First-principles data

Q: What does HSE06 give for Ni4Fe4CoPd5 (space group Pm) (remark: doubtful: it includes the strain energy of another functional's geometry)?
A: The enthalpy of formation is -0.1 eV/atom.

Q: What does optB88-vdW give for Pb substituting for Mg in Mg2WRh3 (space group P4/mmm) (1 in 8) (remark: doubtful: it includes the strain energy of another functional's geometry)?
A: The substitution energy is 0.9 eV.

Task: estimate the PET-OMAD-S (machine-learned potential) result for a neutral Hg-on-Zn antisite (site 2 of 2) in MgHg3Zn2S6 (space group Cm) (36-atom cell, from the pure elements).
Answer: formation energy E_f 1.2 eV

Q: What does r2SCAN give for a Zn_Pd center (11-fold site) in Ca2Pd6Ga (space group C2/m) (1 out of 24)?
A: The near-Fermi-level density of states (DOS, window half-width ≈ 0.4 eV) is 0.328 states/eV per atom.

Task: estimate the HSE06 result for the (100) surface of Cs2SnBrI3 (space group Immm) (8.6 Å film) (remark: doubtful: the k-mesh, or the interpolation on it, may be too coarse).
Answer: surface energy per unit area 0.1 J/m2

Q: What does LDA give for a S_P center in B1 YP (1 out of 16)?
A: The near-Fermi-level density of states (DOS, window half-width ≈ 0.4 eV) is 0.133 states/eV per atom.

Task: estimate the r2SCAN result for the (010) surface of MgCu2SiSe3Te (space group Cm) (slab thickness = 16.3 Å).
Answer: ionization potential 5.6 eV

Task: estimate the PBEsol result for a neutral Ca-on-La antisite in CaLaNi4Ge2 (space group P-6m2) (32-atom cell, from the pure elements).
Answer: formation energy E_f 0.4 eV